When V_Zr in baddeleyite (ZrO2) (charge -1, spin 1/2, about C1 symmetry, nucleus: Zr with 7 O at 2.03 to 2.29 Å, 3.13 Å from the atom with the most spin) is calculated with hybrid DFT (HSE06) (remark: the state is in doubt; the isotropic part is numerically unsure by about 3 MHz; the isotropic part lacks core polarization), the principal ⁹¹Zr hyperfine value (smallest in size) is 2.03 MHz, the principal ⁹¹Zr hyperfine value (middle in size) is 3.73 MHz and the principal ⁹¹Zr hyperfine value (largest in size) is 4.37 MHz.